Calculations on the reaction O-AlH2(NEtMe2)* + O3 → O-AlH(NEtMe2)(OOOH)* (oxidant's insertion; following O-H* + AlH3(NEtMe2) → O-AlH2(NEtMe2)* + H2; the grafted Al is bonded to one O of the surface) on α-cristobalite SiO2(101) with 4.9 single silanols per nm² (1.63 nm² cell) with RPBE//r2SCAN+rVV10 (remark: not checked against measurements) yield a precursor-state adsorption energy before reaction (negative = bound) of 0.12 eV, a reaction energy relative to the separated reactants of -3.07 eV and a reaction energy at the most stable site found, from separated reactants to product of -3.37 eV.